Simulation summary

According to DFT (r2SCAN), bcc Mo Σ5 (210)[001] symmetrical tilt grain boundary with N impurity (most stable interstitial site, solute coverage of 1 atom per 0.89 nm²) (remark: this method missed its lab check) has an energy change on moving the solute from an interstitial site in bulk Mo to the segregation site of -2.26 eV.